Simulation summary

Calculations on a Fe atom (in C5H5FeO3; bonded to 3 C, and to 2 O of the surface) of the adsorbed product of the step O-Fe(C5H5)* + O3 → O-Fe(C5H5O3)* (earlier: FeCp2 binds at O-H and loses Cp as CpH) on α-cristobalite SiO2(101) with 4.9 single silanols per nm² (coverage 0.61 per nm²) with PBEsol ΔSCF on r²SCAN+rVV10 geometries (remark: not checked against measurements; the product may have lower forms; less sure, as electrons probably drifted into a level that the hole pulls down; about the mean of a spin-split line; less sure for a transition metal in a compound) yield a core-level Fe 2p3/2 binding-energy shift (relative to Fe bonded to 10 C in gaseous FeCp2) of 0.79 eV.